Simulation summary

According to r2SCAN, Sr on Hf's site next to Ta on Hf's site in monoclinic HfO2 in P21/c (charge -1) (remark: such values missed their lab check) has an initial-state O 1s binding-energy shift from the perfect crystal (one atom 1.3 Å from the defect's centre) of -0.21 eV, an initial-state O 1s binding-energy shift from the perfect crystal (one atom 1.4 Å from the defect's centre) of 0.04 eV, an initial-state O 1s binding-energy shift from the perfect crystal (one atom 2.4 Å from the defect's centre) of 0.33 eV, an initial-state O 1s binding-energy shift from the perfect crystal (one atom 2.7 Å from the defect's centre, the lower in value of 2 sorts there) of -0.92 eV, an initial-state O 1s binding-energy shift from the perfect crystal (one atom 2.7 Å from the defect's centre, the higher in value of 2 sorts there) of -0.12 eV and an initial-state O 1s binding-energy shift from the perfect crystal (one atom 2.8 Å from the defect's centre) of -0.50 eV. At the r2SCAN with HSE06 band edges + a polaron self-interaction correction level, beryllium incorporated on the hafnium sublattice in zircon-type hafnium silicate (dopant-favourable growth limit, (Δμ_Be, Δμ_Hf) = (-4.91, -9.45) eV with respect to the elements) (remark: not checked against measurements) shows a formation energy with Fermi level at valence band top (charge -1) of 7.39 eV. According to r2SCAN+rVV10, perovskite-phase BaTiO$_3$ with La occupying 2 of the Ba sites and Sc occupying 2 of the Ti sites in 8 formula units (one special quasirandom structure, stress-free, monoclinic Cm) (remark: not checked against measurements) has an effective coordination number of Ba of 11.8, a largest displacement of Ba from its ideal site of 0.10 Å, a mean bond length of Ti of 1.945 Å, a shortest bond of Ti of 1.858 Å, an effective coordination number of Ti of 5.3 and a largest displacement of Ti from its ideal site of 0.20 Å. According to r2SCAN+rVV10, the reaction Si-OH + H2S → Si-SH + H2O of one molecule with one Si-OH bond in Si$_{36}$O$_{75}$H$_6$ model of amorphous SiO$_2$ with a 1:6 OH-to-Si ratio (at one 1.61 Å bond picked as typical, with the attacked Si bonded to 4 O, and the leaving O to 1 H and 1 Si at an angle of 120° to the bond, before the molecule comes) (remark: the glass is a bond-switching model) has a Bader charge of the attacked Si of 3.26 e and a Bader charge of the leaving O of -1.46 e. According to r2SCAN+rVV10, one Y atom on suspended single-layer 1H-MoSe$_2$ with two adjacent Se2 double vacancies, each an empty column (as adsorbed) (remark: this method missed its lab check) has a distance from the sheet's mid-plane of 2.27 Å. According to r2SCAN, cobalt incorporated on the silicon sublattice in NbSi$_2$ (niobium disilicide) in P6$_2$22 (chemical potentials bounded by the elemental phases or spontaneous vacancy formation, competing compounds not considered) (remark: not checked against measurements) has a solution energy (Nb-rich, Co from bulk Co) of 0.64 eV and a solution energy (Si-rich, Co from bulk Co) of 1.44 eV. According to r2SCAN, the •Ga≡N3 defect near the SiO$_2$/GaN(1$\bar{1}$00) interface (0.7 Å into the GaN from interface 2, total charge +1, reaction: Ga-H + H on an anion → bare Ga + H2) (remark: one path at one site in one model; not checked against measurements) has an energy of the transition state relative to the neutral dangling bond alone, H2 in the gas and a hole at the valence edge of GaN of -1.93 eV and an energy of the final state relative to the neutral dangling bond alone, H2 in the gas and a hole at the valence edge of GaN of -2.22 eV. According to HSE06, a calcium interstitial defect in anatase titanium dioxide in I4$_1$/amd (in the energetically most favorable arrangement on its migration route) (remark: a rival form or path lies close; not checked against measurements) has a lowest principal value of the elastic dipole (positive if it expands the crystal) (charge +2, Fermi level at the valence band top) of 9.0 eV, a middle principal value of the elastic dipole (positive if it expands the crystal) (charge +2, Fermi level at the valence band top) of 17.1 eV and a highest principal value of the elastic dipole (positive if it expands the crystal) (charge +2, Fermi level at the valence band top) of 35.0 eV. At the ωB97M-V//ωB97X-D3(BJ) level, an intermediate species in the vapor-phase reaction between ZrF$_4$ and SiHCl$_3$ that yields Zr(SiCl$_3$)F$_3$ and HF (singlet state, with the old Zr-F and the new H-F as its only reacting bonds) (remark: not checked against measurements) shows an enthalpy at 298 K relative to the separated reactants of 163.3 kJ/mol. At the r2SCAN+rVV10 level, the band of the W-F stretch of F bonded to W (mixed with the bend of OH bonded to Ga and W; the higher in wavenumber of 2 such; one mode per cell) at the reacting site after the step O-H* + WF6 → O-WF5* + HF on amorphous InGaZnO4 with 6.9 OH per nm² (1.2 nm² cell) (remark: such values missed their lab check in r2SCAN+rVV10; one small patch, and a learned potential made the glass; the product may have lower forms) shows a harmonic wavenumber of 682 cm-1. At the transition-state theory on r2SCAN+rVV10 level, a Sn monomer at a close-packed step on W(110) (remark: this method missed its lab check on barriers; the slab's magnetism may be an artefact) shows a rate per path of hopping along the step's foot (25 °C) of 160000 s⁻¹, a rate per path of hopping along the step's foot (100 °C) of 4.3e+06 s⁻¹, a rate per path of hopping along the step's foot (250 °C) of 1.8e+08 s⁻¹ and a rate per path of hopping along the step's foot (400 °C) of 1.4e+09 s⁻¹. At the r2SCAN level, La on Ca's site next to O on F's site in CaF2 in Fm-3m (in its lowest form at each charge) (remark: not checked against measurements) shows an isotropic principal value of the elastic dipole (positive if it expands the crystal) (charge 0) of 6.1 eV. According to rev-vdW-DF2, the band of the S-H stretch of SH bonded to Zn (mixed with the free S-H stretch of hydrogen-bonded SH2 bonded to Zn; one mode per cell) on one-third dissociated H$_2$S monolayer on zinc-blende ZnS(110) (one molecule per surface Zn, fragments SH and H) (1.2 nm² surface cell) has a mean length of the stretching bonds of 1.359 Å. At the LAK on r2SCAN geometries level, a Zn atom (bonded to 4 O; 2.38 Å from the defect) at an O vacancy holding two H (charge +2; as one H on metal and a hydroxyl; the missing O was bonded to 3 In and 1 Zn; nearest metals In at 2.1 Å, In at 2.2 Å, Zn at 2.7 Å, In at 2.7 Å and Zn at 2.9 Å) in In-Ga-Zn oxide (amorphous, 3:1:1 metal atomic ratio) (remark: such values missed their lab check; a learned potential made the glass) shows a quadrupole coupling C_Q of ⁶⁷Zn of 21.4 MHz. At the r2SCAN+rVV10 on rescaled rev-vdW-DF2 geometries level, Sc in place of one Nb atom 2.2 Å below the Nb(110) surface (remark: the same calculation in rev-vdW-DF2 missed its lab check on pure metals) shows a substitution energy (Sc taken from solid Sc, Nb returned to solid Nb) of 0.71 eV and a segregation energy (from the like site 4.6 Å deep, negative if this site is favored) of 0.05 eV. At the HSE06 on r2SCAN+rVV10 geometries level, hexagonal 2H-MoSe$_2$ (P63/mmc) with Mo sites 4.17% occupied by V (6.7×10²⁰ dopants/cm³) (layered bulk, neutral dopants in a periodic supercell, undoped r2SCAN+rVV10 lattice parameters, without SOC) (remark: this method missed its lab check; the sampled k-points may miss some valleys) shows an optical effective mass (undoped host with as many holes in jellium) of 0.884 m_e and a unscreened plasma energy (undoped host with as many holes in jellium) of 1.02 eV. At the r2SCAN level, AlN in the flat-layer P6_3/mmc-type hexagonal structure (planarity imposed), with Zn on 8.33% and Ti on 8.33% of cation sites (Al$_{40}$Zn$_4$Ti$_4$N$_{48}$ SQS supercell, one configuration, coherent with wurtzite (0001) at +3% biaxial strain) (remark: not checked against measurements) shows a lattice constant a of 3.235 Å and a lattice constant c of 4.321 Å. According to HISS, an As vacancy with added Cl near the interface of Al2O3 on cation-terminated In0.5Ga0.5As(001) (2.0 Å into the In0.5Ga0.5As from interface 1, the upper cation-terminated (001) face of In0.5Ga0.5As against Al2O3) (remark: one site in one model; includes a wider rearrangement of the stack; not checked against measurements) has a binding energy (positive if bound) relative to a free Cl atom (charge +1 before and after) of 2.74 eV, a binding energy (positive if bound) relative to a free Cl atom (charge 0 before and after) of 3.08 eV, a binding energy (positive if bound) relative to a free Cl atom (Fermi level at the VBM of In0.5Ga0.5As) of 3.79 eV, a binding energy (positive if bound) relative to a free Cl atom (Fermi level at mid-gap of In0.5Ga0.5As) of 3.37 eV and a binding energy (positive if bound) relative to a free Cl atom (Fermi level at the CBM of In0.5Ga0.5As) of 2.98 eV. At the binary-encounter-Bethe (BEB) theory on G0W0 levels//ωB97X-D3(BJ) level, gaseous B(SiCl3)Cl2 (name: dichloro(trichlorosilyl)borane) (remark: not checked against measurements) shows a total electron-impact ionization cross section at 12 eV of 0.119 Å², a total electron-impact ionization cross section at 15 eV of 2.31 Å², a total electron-impact ionization cross section at 20 eV of 7.53 Å², a total electron-impact ionization cross section at 30 eV of 14.6 Å², a total electron-impact ionization cross section at 50 eV of 20.0 Å² and a total electron-impact ionization cross section at 70 eV of 20.9 Å². According to HSE06 ΔSCF on r2SCAN geometries, the nearest metal to an H on metal at interstitial H (charge -1) in indium zinc oxide (amorphous, 5 In per 1 Zn) (remark: not checked against measurements; a learned potential made the glass; some sites aren't minima in HSE06; some sites include a lasting rearrangement of the glass; most sites probably have a lower form) has a scatter (1σ) of the core-level In 3d binding-energy shift (over 25 sites where that is In) of 0.29 eV. At the r2SCAN+rVV10 level, an unsupported (001) slab of rutile SnO$_2$ (space group P42/mnm) containing 10 cation layers (after adsorption of 1 HF per 23 Å² on each of the two surfaces) (remark: not checked against measurements; sensitive to the arrangement of H) shows a spacing between cation layers 1 and 2 (counted from the face with the higher vacuum level) of 1.491 Å, a spacing between cation layers 2 and 3 (counted from the face with the higher vacuum level) of 1.659 Å, a spacing between cation layers 3 and 4 (counted from the face with the higher vacuum level) of 1.566 Å, a spacing between cation layers 4 and 5 (counted from the face with the higher vacuum level) of 1.624 Å, a spacing between cation layers 5 and 6 (counted from the face with the higher vacuum level) of 1.579 Å and a spacing between cation layers 6 and 7 (counted from the face with the higher vacuum level) of 1.624 Å. According to HSE06 on r2SCAN geometries, an O atom (bonded to 2 In and 1 Ga; 2.89 Å from the defect) at an O vacancy (charge 0; the missing O was bonded to 3 Ga; nearest metals Ga at 1.4 Å, Ga at 1.7 Å, Ga at 2.4 Å, Ga at 3.5 Å and In at 3.6 Å) in In-Ga-Zn oxide (amorphous, 1:4:1 metal atomic ratio) (remark: such values missed their lab check; a learned potential made the glass) has a quadrupole coupling C_Q of ¹⁷O of 6.00 MHz. According to PBE0-D3(BJ) on r2SCAN+rVV10 geometries, one Ar atom in vitreous La$_2$Si$_2$O$_7$ (remark: not checked against measurements; a learned potential made the glass) has a solution energy at the lowest site (from the free gas, negative if bound, median over 5 cells) of 0.48 eV. According to harmonic transition-state theory on rev-vdW-DF2, NH$_3$* → NH$_2$* + H* on Ru(0001) already carrying 5.9 × 10¹⁴ C$_2$H$_5$/cm² (supercell area of 1.02 nm²) (remark: this method missed its lab check on clean surfaces' barriers) has a log10 of the forward rate constant in s⁻¹ (200 °C) of 3.0, a log10 of the forward rate constant in s⁻¹ (300 °C) of 4.8, a log10 of the forward rate constant in s⁻¹ (400 °C) of 6.1, a log10 of the backward rate constant in s⁻¹ (300 °C, per site at unit coverages) of 3.0 and a log10 of the reaction probability per collision from the gas (300 °C, if the layer doesn't block it) of -7.8. According to rev-vdW-DF2, one arsenic atom incorporated substitutionally on the tantalum sublattice 3.7 Å beneath the epsilon-TaN(10$\bar{1}$1) surface terminated by nitrogen (remark: this method missed its lab check on pure metals; metastable, as a structure with a displaced host atom lies lower) has a substitution energy (As taken from gaseous AsH3 minus 3/2 H2, Ta returned to solid Ta) of 4.96 eV. According to rev-vdW-DF2, Pt on 1L 1T-SnS$_2$ (one adsorbed atom) (remark: the same calculation in r2SCAN+rVV10 missed its lab check on barriers) has a hopping diffusion barrier in the easiest direction of 1.677 eV. According to r2SCAN+rVV10, a free-standing (101) slab of tetragonal (P42/nmc) HfO$_2$ with 6 cation layers (indexed on a 3.6 × 3.6 × 5.2 Å cell, bare, doped with 1 Al for Hf and 1 F for O per 45 Å² cell, dopants in the middle layers) (remark: not checked against measurements; the doped film is only metastable) has a mean change on doping in the bond vectors of cation layer 1 (counted from the surface, mean of both faces) of 0.16 Å, a mean change on doping in the bond vectors of cation layer 2 (counted from the surface, mean of both faces) of 0.17 Å and a mean change on doping in the bond vectors of cation layer 3 (counted from the surface, mean of both faces) of 0.22 Å. At the r2SCAN level, the 15 O atoms (those within 4 Å of the defect) at an O vacancy with one H 2.2 Å away (charge -1; as H on metal; the missing O was bonded to 2 In and 1 Zn; the metals nearest to the vacant site are In at 1.6 Å, In at 1.8 Å, Zn at 2.3 Å, In at 3.2 Å and In at 3.3 Å) in indium zinc oxide (amorphous, 1 In per 1 Zn) (remark: not checked against measurements; a learned potential made the glass; the structure isn't a minimum in HSE06; it may ionize in a larger cell; metals trap two of the electrons, and in HSE06 such forms are almost never as stable as charge +1; without the cell's charged background, about 0.2 eV higher per unit of positive charge) shows a mean initial-state O 1s binding-energy shift (relative to the same atoms without the defect) of -0.04 eV. According to r2SCAN+rVV10, a free-standing Hf$_{0.5}$Zr$_{0.5}$O$_2$ slab (parent phase: monoclinic P21/c, orientation: (110), cation layers: 8) (Hf/Zr in alternate layers, double-sided adsorption, 3 HF per side, cell area 38 Å²) (remark: not checked against measurements; sensitive to the arrangement of H) has a spacing between cation layers 1 and 2 (counted from the face with the higher vacuum level) of 1.578 Å, a spacing between cation layers 2 and 3 (counted from the face with the higher vacuum level) of 2.063 Å, a spacing between cation layers 3 and 4 (counted from the face with the higher vacuum level) of 1.549 Å, a spacing between cation layers 4 and 5 (counted from the face with the higher vacuum level) of 2.086 Å, a spacing between cation layers 5 and 6 (counted from the face with the higher vacuum level) of 1.548 Å and a spacing between cation layers 6 and 7 (counted from the face with the higher vacuum level) of 2.064 Å. At the HSE06 ΔSCF on r2SCAN+rVV10 geometries level, an N atom (in a molecule with no bond to the surface; bonded to 3 C; one of 2 alike) of intact adsorbed 1,3-dimethylimidazol-2-ylidene on (0001)-oriented α-Al$_2$O$_3$ with its surface hydroxylated to 15.3 bridging OH per nm² (coverage 0.73 × 10¹⁴ cm⁻²) (remark: not checked against measurements) shows a core-level N 1s binding-energy shift (relative to N bonded to 3 C in gaseous IMe) of -0.28 eV. According to HSE06, cadmium incorporated on the lead sublattice in B1 lead selenide (μ$_i$ = μ$_i$(pure element) for every species) (remark: not checked against measurements) has a formation energy with Fermi level in mid gap of 0.10 eV, a most stable charge with Fermi level in mid gap of 0.00 e and a formation energy with Fermi level at valence band top (charge 0) of 0.10 eV. According to RPBE//r2SCAN+rVV10, the etch step (*NH)3SiF + HF(g) + HF(g) → (*NH)2SiF2 + *NH2 + HF(g) (HF breaking the Si-N back bond, with a second HF as the proton's relay; NH in place of three of the site's O neighbours) on OH-covered SiO$_2$ (101) surface (α-cristobalite model) with 4.9 (Si-O)3Si-OH groups per nm² (1.63 nm² supercell) (remark: r2SCAN+rVV10 missed its lab check on barriers; a better way to the gas may need less; a higher saddle may lie on the way; the saddle covers only a later part of the step) has an overall barrier (largest rise from any state to a later one, desorption included) of 0.65 eV.